Task: estimate the B3PW91 result for La2FeCoO6 in R-3 (-1.5% uniaxial strain along [0001]).
Answer: calculated band gap Eg 3.0 eV

Q: What does r2SCAN meta-GGA give for Ta2Sn2S6TeSe in Cm?
A: The E_f is -0.7 eV atom⁻¹.

Q: What does HSE06 hybrid DFT give for Fe₂RuSr₃O₉ in P4/mmm?
A: The calculated band gap Eg is 0.0 eV.

Q: What does DFT (PBEsol) give for BaCu3O4 in Cmmm (-1.5% uniaxial strain along [100])?
A: The density of states within about 0.2 eV of the Fermi energy is 0.336 states/eV per atom, the spin polarisation in the vicinity of the Fermi level is 2.65 % and the longitudinal stress in uniaxial tension (+) or compression (−) is -3.033 GPa.